Calculated properties

Compound, Space group, Theory, Splitting of the top two valence bands [eV]
Al9Si2O16(BO3), "Cm, no. 8", r²SCAN, 0.24
K3PrAc2Se6, C2/m, r²SCAN+rVV10, 0.00
Na2PmYS4, "P2/m, no. 10", r²SCAN, 0.00
K4ZnSi2O7, "P-1, no. 2", r²SCAN, 0.46
NaBa4Ge3S10Cl, "P63, no. 173", r²SCAN+rVV10, 0.00
K2CeHo2S6, C2/m, r²SCAN+rVV10, 0.00
FrSr2Nb3O10, "P4/mmm, no. 123", r²SCAN, 0.00
Cs2AgPmI6, P-3m1, r²SCAN+rVV10, 0.00
CsK3Zn2H8, "P-3m1, no. 164", r²SCAN, 0.11
KTl2AuO2, "Pnnm, no. 58", r²SCAN+rVV10, 0.00
Bi2O3, P1, r²SCAN, 0.11
ErMoO4Br, P-1, r²SCAN, 0.51
RbSn2(AsO4)3, "R-3c, no. 167", r²SCAN, 0.00
Rb2ThO3, "C2/m, no. 12", r²SCAN, 0.01
RbAcW2O8, "C2/m, no. 12", r²SCAN, 0.07
Ba8P3NCl4, R-3m, r²SCAN+rVV10, 0.00
Mg3Si6As8, "P4332, no. 212", r²SCAN, 0.00
K3CaMg2F9, "P-3m1, no. 164", r²SCAN, 0.00
TlSmSe2, R-3m, r²SCAN+rVV10, 1.03
hcp Ar, P63/mmc, r²SCAN+rVV10, 0.00
CsCaInBr6, "P312, no. 149", r²SCAN+rVV10, 0.00
CsRb4F5, "C2/m, no. 12", r²SCAN, 0.00
C16H14Cl2N4OZn, "P-1, no. 2", r²SCAN+rVV10, 0.22
CsRbK2V2O7, "C2/m, no. 12", r²SCAN, 0.03